Calculations on a 2D slab of S5 Se1 W3 with r2SCAN (remark: doubtful: it includes the strain energy of another functional's geometry) yield an enthalpy of mixing from the two-dimensional end members WSe2 and WS2 of the same structure type of 0.403 meV per atom.